Crystal & Symmetry & Case & Method & Remark & Result \\
\hline
rutile germanium oxide & P4$_{2}$/mnm & $\mathrm{v_{Ge}}$-mediated $\mathrm{W_{Ge}}$ diffusion, path: the lowest for long-range travel along one line, charge -2 & r2SCAN meta-GGA & not checked against measurements & diffusion barrier at -1.5% volume change under isotropic (hydrostatic) strain 4.795 eV; diffusion barrier at +1.5% volume change under isotropic (hydrostatic) strain 4.448 eV; migration barrier E$_{m}$ (ε$_{biaxial}$ = -2%, (001) plane) 4.859 eV; migration barrier E$_{m}$ (ε$_{biaxial}$ = +2%, (001) plane) 4.316 eV; diffusion barrier under uniaxial [100] loading, strain -1% 4.647 eV; diffusion barrier under uniaxial [100] loading, strain +1% 4.576 eV \\
α-cristobalite SiO$_{2}$(101) slab bearing 4.9 single silanols (≡Si-OH) per square nanometer of surface & - & band of the rock of CH3 bonded to Si (the highest in wavenumber of 3 such; 3 modes per cell) at the reacting site before the step O-SiMe3* + Al2Me6 → O-Al2Me5* + SiMe4 (earlier: SiMe3(NMe2) binds at O-H and loses NMe2 as HNMe2), 1.6 nm² cell & r²SCAN+rVV10 & such values missed their lab check in r2SCAN+rVV10 & intensity-weighted harmonic frequency ΣI_iω_i/ΣI_i 859 1/cm; vibrational wavenumber in the harmonic approximation with hydrogen exchanged for deuterium 752 1/cm \\
divanadium nitride & P$\bar{3}$1m & vacancy-mediated Mo diffusion, on V's site, paired with a vacancy of V, rich limits set by the pure elements or spontaneous vacancies, ignoring other compounds & RPBE on r²SCAN geometries & the same calculation in r2SCAN missed its lab check; a lower path may be missing; diffusion in real samples may be far faster & E$_{a}$ for diffusion, equilibrium c$_{v}$, V-rich 4.84 eV; E$_{a}$ for diffusion, equilibrium c$_{v}$, N-rich 3.57 eV \\
monoclinic hafnium dioxide & - & complex formed by Sc at the Hf position and Sc at the Hf position (ScHf–ScHf), charge -1, spin 1/2, about C1 symmetry, nucleus: O with 3 Hf at 2.04 to 2.18 Å, 2.71 Å from the atom with the most spin & PBEsol on HSE06 geometries & this charge is never the stable one & isotropic ¹⁷O hyperfine constant A$_{iso}$ -7.26 MHz; electron–nuclear dipolar coupling constant T for ¹⁷O (A∥ = A$_{iso}$ + 2T) -11.7 MHz; site spin magnetisation (Voronoi-cell integration) 0.074 electrons \\
nickel & Fm$\bar{3}$m & close-packed B-type step (triangular microfacet) on the (111) surface, unreconstructed, one layer high, from the vicinal (553) surface with terraces 9.2 Å wide & DFT (PBEsol) & the same calculation in r2SCAN+rVV10 missed its lab check & formation energy per step-edge period 418 meV; ledge energy per unit length 170.7 meV/Å \\
cobalt metal & Fm$\bar{3}$m & in shear on (111) along [11-2], other stresses relaxed & r2SCAN meta-GGA & - & Cauchy shear stress τ under 1.4% shear deformation 1.00 GPa; Cauchy shear stress τ under 3.5% shear deformation 2.33 GPa; Cauchy shear stress τ under 7% shear deformation 3.91 GPa; Cauchy shear stress τ under 8.8% shear deformation 4.42 GPa \\
gallium mononitride & - & complex formed by Fe at the Ga position and a F interstitial defect ($\mathrm{Fe_{Ga}}$–$\mathrm{F_{i}}$), charge -1, spin 5/2, about Cs symmetry & r²SCAN on HSE06 geometries & - & total net spin on fluorine atoms 0.07 electrons; total net spin on iron atoms 4.03 electrons; total net spin on gallium atoms 0.10 electrons; total net spin on nitrogen atoms 0.80 electrons \\
dinickel silicide & Pnma & vacancy-mediated Ru diffusion, on Ni's site, paired with a vacancy of Ni, axes b < a < c, rich limits set by the pure elements or spontaneous vacancies, ignoring other compounds & r2SCAN meta-GGA & this method missed its lab check; diffusion in real samples may be far faster & E$_{a}$ for diffusion, equilibrium c$_{v}$, Ni-rich 2.51 eV; E$_{a}$ for diffusion, equilibrium c$_{v}$, Si-rich 1.72 eV \\
aqueous conversion of [Fe(C4H14N3)(OH)(H2O)3]³⁺ (octahedral, sextet, ligand bound by 2 amine N, protonated at amine N) to [Fe(C4H15N3)(OH)2(H2O)3]³⁺ (octahedral, sextet, ligand bound by 1 amine N, protonated at amine N ×2) & - & balanced by liquid water; ligand, in any protonation state: diethylenetriamine & LC-ωPBE-D3(BJ)/SMD//B3LYP-D4 with no outer waters & not checked against measurements & ΔG° at 25 °C -1.9 kJ/mol \\
Se-doped AlP (F-43m, 6.25% of P sites substituted, 1.5×10²¹ cm⁻³) & - & periodic array of neutral dopants, at the undoped r2SCAN lattice, no spin-orbit coupling & r2SCAN meta-GGA & not checked against measurements & Ω$_{cell}$ × rms electron–dopant matrix element M$_{kk}$′ for k and k′ 1.15 Å⁻¹ apart at 0.00 eV from the band edge 65 eV Å³ \\
interface model of monoclinic HfO$_{2}$(001) on a-SiO$_{2}$ & - & O atom (bonded to 2 Hf at 1.89 to 2.01 Å with an angle of 116°; 2.7 Å from the defect's centre; 0.3 Å into the monoclinic HfO2 from the interface) at interstitial H (charge -1; 0.4 Å into the monoclinic HfO2 from the interface) in a stack & PBEsol ΔSCF on HSE06 geometries & atoms' shifts narrowly missed their lab check; one small model of the interface & O 1s core-level shift (CLS) referenced to the mean binding energy within the m-HfO$_{2}$ in the absence of the defect -1.13 eV; initial-state binding-energy shift ΔE$_{init}$ of O 1s w.r.t. the interior average of pristine monoclinic-phase HfO$_{2}$ -1.18 eV; final-state relaxation contribution to the O 1s BE shift relative to the average for atoms inside pristine monoclinic HfO$_{2}$ 0.05 eV \\
a-In–Ga–Zn–O with cation ratio In:Ga:Zn = 1:1:4 & - & In atom (with a share of the trapped electrons; neighbours O at 2.04, 2.10 and 2.30 Å; nearest metal Zn at 2.73 Å; 1.82 Å from the defect) at an O vacancy holding one H (charge -1; as H on metal; the missing O was bonded to 1 In and 2 Zn; nearest metals Zn at 1.6 Å, Zn at 1.8 Å, In at 1.8 Å, In at 2.8 Å and Zn at 2.8 Å) & r²SCAN ΔSCF & not checked against measurements; a learned potential made the glass; metals trap two of the electrons, and in HSE06 such forms are almost never as stable as charge +1; without the cell's charged background, about 0.2 eV higher per unit of positive charge & In 3d BE shift vs. mean In BE of the defect-free film -0.26 eV \\